Simulation summary

Calculations on the (0001) surface of Nb2AuC in P-3m1 with r2SCAN (remark: on (0001), next to Au) yield a kinetic barrier to dissociative adsorption of H2O gas with the r2SCAN meta-GGA of 1.26 eV, an Ea(H2O* dissociation, r2SCAN) of 1.55 eV, a H2O dissociation TS energy (r2SCAN) of 1.26 eV and an adsorption energy ΔE_ads of H2O dissociated into neighboring fragments, calculated with r2SCAN of 0.79 eV.
Calculations on the (100) facet of monoclinic NbNi4IrCuTe2 in #12 with r2SCAN (remark: on (100), next to Cu) yield a kinetic barrier to dissociative adsorption of H2O gas with the r2SCAN meta-GGA of 1.76 eV, an Ea(H2O* dissociation, r2SCAN) of 2.17 eV, a H2O dissociation TS energy (r2SCAN) of 1.76 eV and an adsorption energy ΔE_ads of H2O dissociated into neighboring fragments, calculated with r2SCAN of 1.10 eV.
Calculations on the (0001) facet of hexagonal Hf6Sn3C4 in #187 with r2SCAN (remark: on (0001), next to Sn) yield a kinetic barrier to dissociative adsorption of H2O gas with the r2SCAN meta-GGA of 0.62 eV, an Ea(H2O* dissociation, r2SCAN) of 0.70 eV, a H2O dissociation TS energy (r2SCAN) of 0.62 eV and an adsorption energy ΔE_ads of H2O dissociated into neighboring fragments, calculated with r2SCAN of -0.03 eV.
Calculations on the (001) surface of Nb3ReAu2 in P2/m with r2SCAN (remark: on (001), next to Au) yield a kinetic barrier to dissociative adsorption of H2O gas with the r2SCAN meta-GGA of 1.31 eV, an Ea(H2O* dissociation, r2SCAN) of 1.57 eV, a H2O dissociation TS energy (r2SCAN) of 1.31 eV and an adsorption energy ΔE_ads of H2O dissociated into neighboring fragments, calculated with r2SCAN of 0.84 eV.
With r2SCAN, we obtain for the (001) facet of triclinic NiTi2Mo14S31 in #1 (remark: on the NiS15 side of (001), O next to Ni, H to S) a kinetic barrier to dissociative adsorption of H2O gas with the r2SCAN meta-GGA of 0.26 eV, an Ea(H2O* dissociation, r2SCAN) of 1.29 eV, a H2O dissociation TS energy (r2SCAN) of 0.26 eV and an adsorption energy ΔE_ads of H2O dissociated into neighboring fragments, calculated with r2SCAN of 0.19 eV.
Calculations on the (001) facet of tetragonal Hf5BN4 in #87 with r2SCAN (remark: on (001), with the saddle 0.62 eV below the gas) yield a kinetic barrier to dissociative adsorption of H2O gas with the r2SCAN meta-GGA of 0.00 eV.
With r2SCAN, we obtain for the (0001) facet of trigonal In6Zr9N13 in #164 (remark: on the second side of (0001), next to In) a kinetic barrier to dissociative adsorption of H2O gas with the r2SCAN meta-GGA of 1.55 eV, an Ea(H2O* dissociation, r2SCAN) of 1.67 eV, a H2O dissociation TS energy (r2SCAN) of 1.55 eV and an adsorption energy ΔE_ads of H2O dissociated into neighboring fragments, calculated with r2SCAN of 1.19 eV.
Calculations on the (001) surface of Ca3Ni2Ge2Se3 in I4/mmm with r2SCAN (remark: on the Ge side of (001), O next to Ge, H to Ge and Ni) yield a kinetic barrier to dissociative adsorption of H2O gas with the r2SCAN meta-GGA of 0.83 eV, an Ea(H2O* dissociation, r2SCAN) of 1.00 eV and a H2O dissociation TS energy (r2SCAN) of 0.83 eV.